Computed values

Crystal  Space group  Functional  Mean atomic volume [Å^3/atom]
LaAgZnGa2  I-4m2, no. 119  r²SCAN  20
TaNi4Cu  F-43m  r²SCAN  12